The (010) surface of HgCdO2 (C2/m) was studied in r²SCAN+rVV10, where its surface energy γ equals 0.97 J m-2. Within r²SCAN+rVV10, PdPb₂(331) (Fm3̄m, cubic) is found to have a surface energy γ of 0.71 J m-2. The (001) surface of Y2Hf4W9Re3 (C2/m) was studied in DFT (PBE), where its surface energy γ equals 2.23 J m-2. Within r²SCAN+rVV10, the (100) surface of rock-salt PbTe (Fm-3m) is found to have a surface energy γ of 0.35 J m-2. The (100) surface of cubic perovskite CsCaF3 (Pm-3m) (another cut) was studied in r²SCAN+rVV10, where its surface energy γ equals 0.70 J m-2. Within r²SCAN+rVV10, the (10-17) surface of anti-CdCl2-type Cs2O (R-3m) is found to have a surface energy γ of 0.20 J m-2. TlCu₂Se₂(001) (I4/mmm, tetragonal) was studied in DFT (PBE), where its surface energy γ equals 0.12 J m-2. κ-Co₃AlC(100) (Pm3̄m, cubic) was studied in r2SCAN meta-GGA, where its surface energy γ equals 2.05 J m-2.